Calculated properties

| formula | space group | case | functional | remark | result |
|---|---|---|---|---|---|
| Al2O3 on GaN(0001) | - | O atom (bonded to 3 Al at 1.75 to 1.97 Å; 2.1 Å from the defect's centre; 3.2 Å into the amorphous Al2O3 from the interface at the Ga face (0001) of GaN) at an O vacancy (charge +2; 3.6 Å into the amorphous Al2O3 from the interface at the Ga face (0001) of GaN) in a stack | HSE06 ΔSCF | atoms' shifts narrowly missed their lab check; one small model of the interface; the glass has partly ordered; includes a wider rearrangement of the stack | ΔBE(O 1s) vs. the interior mean of defect-free amorphous Al2O3 0.40 eV |
| a-In–Ga–Zn–O with cation ratio In:Ga:Zn = 2:3:1 | - | O atom (bonded to 2 In and 2 Zn at 1.96 to 2.20 Å), melt-quench model no. 1, without defects | LAK on r2SCAN geometries | such values missed their lab check; a learned potential made the glass | ¹⁷O NMR quadrupolar coupling parameter C_Q -1.86 MHz |
| ZrO2:Nd (Pca2₁, 6.25% cation-site substitution, 1.56% of O sites vacant for charge balance) | - | (111) growth plane, 0% biaxial strain, disorder represented by a single quasi-random Zr30Nd2O63 supercell | r2SCAN+rVV10 | - | mean Z* of Nd 4.18 e; mean Z* of Zr 5.35 e; mean Z* of O -2.68 e |
| Ge | Fd-3m | interstitial Ag at the intrinsic stacking fault on (111), charge +1, relative to its lowest site in the bulk | HSE06 on r2SCAN geometries (VASP) | not checked against measurements | relative energy of the site adjacent to 6 germanium atoms at a distance of 1.6 Å from the middle of the fault -0.249 eV |
| Pd2Si | P-62m, No. 189 | interstitial H diffusion, without tunneling correction, fastest direction, parallel to the (001) plane | RPBE + harmonic transition-state theory on rescaled r2SCAN geometries and vibrations | not checked against measurements | log10 of the diffusion coefficient in m²/s at 100 °C -9.2; log10 of the diffusion coefficient in m²/s at 400 °C -8.2; log10 of the diffusion coefficient in m²/s at 800 °C -7.8; activation energy for diffusion from the Arrhenius slope at 400 °C 0.16 eV; log10 D0 (D0 in m²/s, T = 400 °C) -7.0 |
| 3C-SiC | F-43m | interstitial N, in its lowest form at each charge | r2SCAN | the spin is unsure; not checked against measurements | charge-state +1 relaxation volume, Fermi level pinned to the valence band edge 10.6 Å^3; relaxation volume of the defect with charge +1, electron chemical potential at the CBM 10.2 Å^3; (dE_f/dε_∥)_min over orientations, (001) biaxial strain, tension positive, q = +1, EF = E_VBM -353 meV/%; (dE_f/dε_∥)_max over orientations, (001) biaxial strain, tension positive, q = +1, EF = E_VBM -39 meV/%; minimum ∂E_form/∂ε over orientations, uniaxial tension along [110] with lateral relaxation, charge state +1, Fermi level at Ev -187 meV/%; maximum strain derivative of the defect formation energy over orientations, uniaxial tension along [110], charge state +1, Fermi level at the VBM -7 meV/% |
| elementary step SiHBr3* → SiHBr2* + Br* on Si-terminated MoSi2(10-11) (hexagonal phase) | - | - | harmonic transition-state theory on r2SCAN+rVV10//rev-vdW-DF2 | the same calculation in rev-vdW-DF2 missed its lab check on barriers; the surface itself rearranges; the saddle is mainly another motion than the bond's breaking; further bonds break past the saddle | log10(k_rev/s⁻¹) at 300 °C, per site at unit coverages -1.0 |
| reaction Al(acac)* → Al* + acac* on Al/Sc-terminated Al3Sc(111) | - | acac: acetylacetonate | RPBE//rev-vdW-DF2 | this method puts whole depositions too far uphill | ΔE_rxn (species adsorbed separately) 0.40 eV |
| gas-phase dissociation guan → CH3CHNC(N(CH3)2)NCH(CH3)2 + CH3 | - | parent molecule: the neutral radical of the N,N'-diisopropyl-2-dimethylamidoguanidinato ligand | ωB97M-V//ωB97X-D3(BJ) | not checked against measurements | bond dissociation energy at 0 K 0.91 eV |
| reaction Ru(C6H6)* + O* → Ru(cyclo[CCHCHCHCHCH])* + OH* on Ru(10-15) | - | - | harmonic transition-state theory on r2SCAN+rVV10//rev-vdW-DF2 | the same calculation in rev-vdW-DF2 missed its lab check on barriers | log10 of the forward rate coefficient in s⁻¹ per surface site at 200 °C, for unit coverages of the reactants -5.5; log10 of the forward rate coefficient in s⁻¹ per surface site at 300 °C, for unit coverages of the reactants -2.3; log10 of the forward rate coefficient in s⁻¹ per surface site at 400 °C, for unit coverages of the reactants 0.0; log10(k_rev/s⁻¹) at 300 °C, per site at unit coverages 0.2 |
| bimolecular gas-phase exchange AlF3 + Si2H6 → AlHF2 + SiH3SiH2F | - | - | ωB97M-V//ωB97X-D3(BJ) | not checked against measurements | H(products) − H(reactants) at 298 K 45.6 kJ mol⁻¹; ΔGr at 1 bar and 100 °C 36.9 kJ mol⁻¹; ΔGr at 1 bar and 200 °C 34.7 kJ mol⁻¹; ΔGr at 1 bar and 300 °C 32.6 kJ mol⁻¹; ΔGr at 1 bar and 400 °C 30.5 kJ mol⁻¹ |
| AuAl | P21/m, No. 11 | jump of one host Al atom into a neighboring Al vacancy, jump between equivalent 2e Al sites (nearest neighbor Au at 2.61 Å), distance 2.99 Å, vector (0.16, -0.5, 0.36) in fractional coordinates, β = 92° | PBEsol + a wind-force scattering model | the same calculation in r2SCAN missed its lab check | wind effective valence times resistivity, K, with the current parallel to the atomic jump (negative sign for a wind force along the electron flow) -57 μΩ-cm |
| aqueous conversion of [Ni(C6H6NO6)(H2O)2]⁻ (octahedral, triplet, ligand bound by 1 amine N and 3 carboxyl O) to [Ni(C6H6NO6)(H2O)]⁻ (square pyramidal, triplet, ligand bound by 1 amine N and 3 carboxyl O) | - | balanced by liquid water; ligand, in any protonation state: nitrilotriacetate | LC-ωPBE-D3(BJ)/SMD//B3LYP-D4 with no outer waters | not checked against measurements | standard-state Gibbs free energy change (25 °C) 13.4 kJ mol⁻¹ |
| clean Mo(110) | - | tetrakis(dimethylamido)molybdenum adsorbed on a full inhibitor layer of butanethiol (bound by BuSH → C4H9S* + ½ H2; 5.9 per nm²), less one molecule per cell,, 1.54 nm² of surface per supercell | r2SCAN+rVV10 | not checked against measurements; its electronic state is in doubt | adsorption energy of the intact molecule, negative when bound -0.52 eV |
| Ta in place of one Si atom in the top plane of the Si-terminated NiSi2(111) surface | - | Ta relaxes off the site | rev-vdW-DF2 | this method missed its lab check on pure metals | energy to replace one silicon atom with tantalum using the elemental solids as reservoirs 0.82 eV; energy change on moving the impurity to this site from an equivalent site 4.6 Å below the surface 0.04 eV |
| α-quartz SiO2(0001) slab with 1.4 HBr adsorbed per nm² of its initially bare, Si–O–Si-bridged face | - | reaction HBr(g) → HBr(surface, split or whole), periodic surface cell, 1.44 nm² in area | rev-vdW-DF2//r2SCAN+rVV10 | not checked against measurements; a rebuilt layer, which a real surface needn't reach | average reaction energy from zero to this coverage -0.76 eV; mean reaction energy between 0.7 nm⁻² and this coverage -0.75 eV |
| gaseous SiH3(nBu) | - | name: butylsilane | ωB97M-V without VV10//ωB97X-D3(BJ) | not checked against measurements | static electronic polarizability (αxx + αyy + αzz)/3 12.0 Å^3 |
| clean Ir(111) | - | C atom (in C6H18N3Sn; bonded to 3 H and N; one of 6 alike) of reacted Sn(NMe2)4 (split into C6H18N3Sn (on Ir) and C2H6N (on Ir)), θ = 0.98 nm⁻² | r2SCAN ΔSCF on r2SCAN+rVV10 geometries | not checked against measurements; other products may be lower | C 1s core-electron binding energy shift (ΔCEBE) relative to C attached to 3 H and one N in gaseous TDMASn, corrected by adding the work function of the surface without adsorbates -0.12 eV; initial-state contribution to the C 1s core-level shift relative to C bonded to 3 H and N in gas-phase Sn(NMe2)4, after adding the work function of the adsorbate-free surface 2.09 eV; final-state (screening) part of the C 1s shift (relative to C bonded to 3 H and N in gaseous Sn(NMe2)4, after adding the adsorbate-free surface's work function) -2.21 eV |
| aqueous species Ni(OH)(H2O)5²⁺ | - | octahedral coordination, spin quartet | ωB97M-V/SMD//B3LYP-D4 with 12 explicit outer waters | a ligand is largely a radical, so the oxidation state is only formal | mean total intrinsic atomic orbital (IAO) charge of the outer-shell waters 0.66 e |
| bare TiN(100) | - | reaction Ru(tmm)(CO)3 → Ru(tmm)(CO)2* + CO* (Ru(tmm)(CO)3 = tricarbonyl(trimethylenemethane)ruthenium) at a full inhibitor layer of acetic acid (bound by AcOH → C2H3O2* + ½ H2; 5.6 per nm²), 1.78 nm² cell, gas at 10 Pa | transition-state theory on rev-vdW-DF2//r2SCAN+rVV10 | not checked against measurements; from a constrained structure, not a true saddle; its electronic state is in doubt; the final products' energy is unknown; with estimated vibrations | log10 of net reaction events per site per second at 150 °C, disregarding competing reactions -40.5; log10 of net reaction events per site per second at 250 °C, disregarding competing reactions -33.2; log10 of net reaction events per site per second at 350 °C, disregarding competing reactions -28.2 |
| gaseous WSF | - | name: fluorosulfidotungsten | CCSD(T)//ωB97X-D3(BJ) | not checked against measurements; a ground state's spin is unsure | adiabatic electron affinity EA_ad 2.02 eV; anion vertical detachment energy 2.09 eV |
| clean (0001) surface of β-Si3N4 | - | O atom (bonded to C, and to Si of the surface) of intact adsorbed CO, θ = 0.67 nm⁻² | r2SCAN+rVV10 | the surface is metastable, as it has a lower form | d_O-C 1.34 Å; bond length between adsorbate O and surface Si 1.80 Å; vertical distance above the highest heavy atom of the adsorbate-free surface 1.0 Å |
| a 5-layer stack of MoS2 in AbA CaC AbA BcB CaC stacking | - | sites lettered from the bottom, anions in capitals | rev-vdW-DF2 with spin-orbit coupling | not checked against measurements | conduction-band minimum (CBM) located 0.56 of the way from Γ to K, measured from the upper-surface vacuum level -4.732 eV; layer 1 contribution to the CBM (layers counted from the bottom) 14 %; layer 2 contribution to the CBM (layers counted from the bottom) 44 %; layer 3 contribution to the CBM (layers counted from the bottom) 30 %; layer 4 contribution to the CBM (layers counted from the bottom) 10 %; layer 5 contribution to the CBM (layers counted from the bottom) 2 % |
| α-Al2O3 | - | W at the Al position (W_Al), charge q = 0, 2S = 3, n_def = 1×10²⁰ cm⁻³ | PBEsol (partly with r2SCAN force constants) + T-matrix and Boltzmann transport | the same calculation in r2SCAN missed its lab check; leaves out scattering by the defect's spin or reorientation; may not be converged in the phonon mesh | κ_lat perpendicular to c at 300 K 24.0 W/m·K; lattice thermal conductivity along the c axis at 300 K 24.1 W/m·K |
| Al(N(CH3)2)Cl adsorbate on the NiAl(110) slab with a terminating layer of Al and Ni | - | - | RPBE//rev-vdW-DF2 | the same calculation in rev-vdW-DF2 missed its lab check | energy of formation from Al(s), CH4(g), NH3(g), HCl(g) and H2(g) 0.06 eV |
| SiICH3 adsorbed on Si-terminated Mo3Si(110) | - | - | RPBE//rev-vdW-DF2 | the same calculation in rev-vdW-DF2 missed its lab check | E_form using CH4, SiH4, HI and H2 gases as references -0.87 eV |
| the aqueous conversion of [MoO3(C9H6NO)(H2O)]⁻ (distorted octahedral, singlet, ligand bound by 1 phenolic O and 1 ring N) to [MoO3(C9H6NO)]⁻ (trigonal bipyramidal, singlet, ligand bound by 1 phenolic O and 1 ring N) | - | balanced by liquid water; ligand, in any protonation state: 8-hydroxyquinolinate | ωB97M-V/SMD//B3LYP-D4 with no outer waters | not checked against measurements | standard-state Gibbs free energy change (25 °C) -12.4 kJ mol⁻¹ |
| vertical heterostructure of one MoSe2 monolayer on one polar α-In2Se3-type Ga2Se3 monolayer | - | cells: 2×2 on √3×√3, twist: 30°, polar layer: strained to match, dipole toward MoSe2, fourfold side at the interface | rev-vdW-DF2 | not checked against measurements | interlayer adhesion energy 15.49 meV/Å^2; interlayer distance between facing atomic planes 3.470 Å; vacuum-to-vacuum electrostatic potential step (top minus bottom) 1.030 V |
| gaseous Rh(PH3) | - | name: (phosphine)rhodium | binary-encounter-Bethe (BEB) theory on Hartree-Fock orbitals with an ωB97M-V threshold | not checked against measurements; Hartree-Fock's electronic state may differ from DFT's | electron-impact ionization rate constant (Maxwellian EEDF, Te = 2 eV) 9.3e-16 m³/s; electron-impact ionization rate constant (Maxwellian EEDF, Te = 3 eV) 5.1e-15 m³/s; electron-impact ionization rate constant (Maxwellian EEDF, Te = 5 eV) 2.4e-14 m³/s; electron-impact ionization rate constant (Maxwellian EEDF, Te = 10 eV) 1e-13 m³/s |
| gas-phase SiS homolysis to Si and S | - | - | B2GP-PLYP-D3(BJ)//ωB97X-D3(BJ) | not checked against measurements | bond dissociation energy at 0 K 6.18 eV |
| the gas-phase dissociative ionization e⁻ + InF3(C2H4) → InF3⁺ + C2H4 + 2 e⁻ | - | - | r2SCAN-D4//ωB97X-D3(BJ) | not checked against measurements | Eth (thermochemical, 0 K) 13.37 eV |
| MgO | Fm-3m | vacancy of O, charge +1, spin 1/2, about Oh symmetry, nucleus: Mg with 6 O at 2.09 to 2.14 Å, 2.91 Å from the atom with the most spin, mean of 24 alike | HSE06 | the isotropic part lacks core polarization | ²⁵Mg HFC principal component Aii (smallest in magnitude) -0.35 MHz; principal value of A(²⁵Mg) with the second-largest magnitude -0.37 MHz; ²⁵Mg principal hyperfine coupling constant of largest magnitude -0.51 MHz |